{"compound": "GeS8SiSn2", "space_group": "C2, monoclinic", "method": "DFT-PBEsol", "mean electron mass [electron masses]": 0.37}